Calculated properties

Within DD-RSH-CAM, the Zr_Y defect in cubic Cu3Y3Sb4 (I-43d, cubic) is found to have a (1+/0) donor level above the valence band of 0.42 eV and a (1+/0) donor level below the conduction band of 0.00 eV.

Within r2SCAN with HSE06 band edges, the N_O defect in tetragonal CaSrO2 (I4_1/amd, tetragonal) is found to have a (0/1−) acceptor level above the valence band of 2.62 eV and a (0/1−) acceptor level below the conduction band of 2.40 eV.

Within r2SCAN with HSE06 band edges, Mg on Sc's site in Ba3Sc(CO3)F7 (Cmcm) is found to have a (0/1−) acceptor level above the valence band of 1.42 eV and a (0/1−) acceptor level below the conduction band of 5.72 eV.

Within HSE06, the Ga_P defect in InP (indium(III) phosphide) is found to have a (0/1−) acceptor level above the valence band of 0.77 eV, a (0/1−) acceptor level below the conduction band of 0.58 eV, a (1−/2−) double acceptor level above the valence band of 1.07 eV and a (1−/2−) double acceptor level below the conduction band of 0.28 eV.

Si on P's site in SrGe2P2 (P42mc) was studied in r2SCAN with HSE06 band edges, where its (0/1−) acceptor level above the valence band equals 0.35 eV and its (0/1−) acceptor level below the conduction band equals 0.77 eV.

Within r2SCAN with HSE06 band edges, the Al_Zn defect in trigonal Zn2Cu2Ca3As4 (P-3m1, trigonal) is found to have a (1+/0) donor level above the valence band of 0.66 eV and a (1+/0) donor level below the conduction band of 0.01 eV.

Within HSE06, Eu on La's site in La2ScAlO6 (P21/c) is found to have a (0/1−) acceptor level above the valence band of 3.19 eV and a (0/1−) acceptor level below the conduction band of 2.72 eV.

Within HSE06, the O_i defect in LuGG garnet is found to have a (2+/1+) double donor level above the valence band of 0.22 eV, a (2+/1+) double donor level below the conduction band of 4.99 eV, a (1+/0) donor level above the valence band of 0.92 eV, a (1+/0) donor level below the conduction band of 4.28 eV, a (0/2−) transition level above the valence band of 3.44 eV and a (0/2−) transition level below the conduction band of 1.77 eV.